Calculated properties

Vacancy-mediated migration of Zn in Nb4N3 in I4/mmm, No. 139 (substitutional on the Nb site, paired with V_Nb) was studied in optB86b-vdW on r2SCAN geometries (remark: the same calculation in r2SCAN missed its lab check), where its Ea for diffusion at constant cv equals 3.23 eV.